Calculated properties

According to PBE, B2 CoGa (space group Pm-3m, #221) (uniaxially strained by -1.6% along [111]) has a lowest optical phonon at the zone centre (negative if imaginary) of 225.3 cm⁻¹.
According to PBEsol, Pb3Si5 (space group Pmm2, #25) has a lowest optical phonon at the zone centre (negative if imaginary) of 12.96 cm⁻¹.
At the PET-OMat-S (machine-learned potential) level, AgCu2Ni (space group P-3m1, #164) shows a lowest optical phonon at the zone centre (negative if imaginary) of 61.27 cm⁻¹.
According to PBEsol, Sc2InGaO6 (space group P-3m1) has a lowest optical phonon at the zone centre (negative if imaginary) of 68.94 cm⁻¹, a mean electronic relative permittivity of 4.783, a long-wavelength refractive index (mean over directions) of 2.187 and a birefringence (extraordinary less ordinary index) of -0.047.
At the PBE level, tetragonal FLaO shows a lowest optical phonon at the zone centre (negative if imaginary) of -59.78 cm⁻¹, a mean electronic relative permittivity of 3.610 and a long-wavelength refractive index (mean over directions) of 1.900.
According to PBE, an isolated sheet of SeTeTi has a lowest optical phonon at the zone centre (negative if imaginary) of 71.84 cm⁻¹.
According to PBE, ClCu3S3Te (space group R3m, #160) (under biaxial strain of +0.5% in the (11-20) plane) has a lowest optical phonon at the zone centre (negative if imaginary) of 54.39 cm⁻¹.
At the PET-OMAD-S (machine-learned potential) level, MoS8Ta2 (space group Cmmm, #65) shows a lowest optical phonon at the zone centre (negative if imaginary) of 13.81 cm⁻¹.